Crystal  Symmetry  Case  Method  Remark  Result
ZnInGaO4  R3m  vacancy on O's site, ordered model, (1 Ga + 3 In)-coordinated O site, neutral  HSE06  its small supercell probably lowers the symmetry; a lower structure may have been missed; this charge state may not be the stable one  vacancy–In distance (2 nearest In atoms) 2.10 Å; distance from the vacancy to the 3rd nearest In atom 2.16 Å; minimum vacancy-to-gallium distance d<sub>min</sub> 2.21 Å
bixbyite indium(III) oxide  -  oxygen monovacancy (V_O), in the q = +2 charge state  r2SCAN  a lower structure may have been missed; this charge state may not be the stable one  minimum vacancy-to-indium distance d<sub>min</sub> 2.32 Å; d(vacancy–In) for the 2nd–3rd nearest In 2.39 Å; distance from the vacancy site to the 4th closest In atom 2.48 Å; minimum vacancy-to-oxygen distance d<sub>min</sub> 2.56 Å; distance of the 2nd closest O atom from the vacancy site 2.63 Å; distance from the vacancy to the 3rd nearest O atom 2.66 Å